Computed values

When Ti$_{2}$N (#166) is calculated with HISS, the lowest ω$_{opt}$(Γ) (< 0 if imaginary) is 232.2 cm^-1. When ZrRuCoAl (#216) is calculated with DFT (r2SCAN), the lowest ω$_{opt}$(Γ) (< 0 if imaginary) is 226.4 cm^-1.